Relaxed structures from a DFT study of gaseous Co(MeCp)(chd); name: (1,3-cyclohexadiene)(methylcyclopentadienyl)cobalt

They can include metastable forms and fragments. An ion may have rearranged or come apart. Learned potentials proposed many of the starting structures.

The neutral form of Co(MeCp)(chd) (12 C, 1 Co and 15 H atoms, singlet), relaxed in ωB97X-D3(BJ):
28
pbc="F F F"
Co -0.491 -0.111 0.269
C 0.323 -1.927 -0.189
C 0.862 -1.447 1.049
C 2.312 -1.199 1.344
C -0.221 -1.306 1.973
C -1.425 -1.67 1.312
C -1.09 -2.042 -0.026
H 0.893 -2.148 -1.091
H 2.858 -0.914 0.433
H 2.784 -2.107 1.754
H 2.434 -0.394 2.084
H -0.13 -0.949 2.999
H -2.428 -1.647 1.737
H -1.798 -2.347 -0.796
C -0.518 1.272 -2.251
C 0.812 1.662 -1.581
C 0.728 1.428 -0.082
C -0.427 1.808 0.665
C -1.66 1.447 0.045
C -1.504 0.778 -1.206
H -0.951 2.123 -2.807
H -0.357 0.472 -2.99
H 1.64 1.06 -1.987
H 1.069 2.717 -1.786
H 1.684 1.469 0.453
H -0.389 2.172 1.695
H -2.611 1.517 0.579
H -2.397 0.282 -1.602

The cation of Co(MeCp)(chd) (12 C, 1 Co and 15 H atoms, charge +1, doublet), relaxed in ωB97X-D3(BJ):
28
pbc="F F F"
Co -0.415 -0.11 0.11
C 0.405 -1.994 -0.203
C 0.893 -1.439 1.018
C 2.329 -1.21 1.383
C -0.244 -1.254 1.896
C -1.404 -1.625 1.201
C -1.013 -2.055 -0.124
H 1.015 -2.256 -1.069
H 2.942 -1.001 0.495
H 2.733 -2.115 1.864
H 2.435 -0.38 2.095
H -0.196 -0.856 2.91
H -2.427 -1.565 1.571
H -1.687 -2.415 -0.9
C -0.585 1.206 -2.193
C 0.778 1.592 -1.557
C 0.759 1.575 -0.04
C -0.397 1.837 0.693
C -1.67 1.498 0.098
C -1.67 0.923 -1.17
H -0.954 2.023 -2.835
H -0.478 0.334 -2.855
H 1.58 0.93 -1.916
H 1.071 2.61 -1.865
H 1.725 1.652 0.468
H -0.35 2.096 1.754
H -2.571 1.506 0.716
H -2.602 0.492 -1.545

The anion of Co(MeCp)(chd) (12 C, 1 Co and 15 H atoms, charge -1, doublet), relaxed in ωB97X-D3(BJ):
28
pbc="F F F"
Co 0.565 0.023 0.154
C -0.147 -1.626 1.309
C 0.111 -2.089 -0.022
C -0.912 -2.622 -0.987
C 1.502 -1.95 -0.259
C 2.112 -1.431 0.934
C 1.105 -1.275 1.911
H -1.122 -1.624 1.801
H -1.885 -2.126 -0.837
H -1.064 -3.711 -0.87
H -0.604 -2.434 -2.028
H 2.015 -2.191 -1.193
H 3.171 -1.198 1.06
H 1.238 -0.856 2.909
C -1.145 2.452 0.618
C -1.768 1.617 -0.521
C -0.697 0.899 -1.327
C 0.647 1.343 -1.383
C 1.194 1.889 -0.167
C 0.281 2.011 0.916
H -1.165 3.526 0.329
H -1.764 2.375 1.53
H -2.458 0.861 -0.102
H -2.391 2.274 -1.167
H -1.065 0.308 -2.177
H 1.295 1.117 -2.237
H 2.264 2.112 -0.082
H 0.687 2.327 1.887
